Computed values

Q: What does HSE06 give for La_Si in 4H-silicon carbide (P6₃mc) (4H, Si(k) site, neutral charge state, 1 unpaired electron) (remark: from a small supercell, whose images affect the defect strongly; the force constants are rough)?
A: The La self-force constant along the softest principal axis is 15.9 eV/Å², the on-site IFC of La (intermediate axis) is 16.8 eV/Å² and the largest eigenvalue of the on-site force-constant matrix of La is 20.3 eV/Å².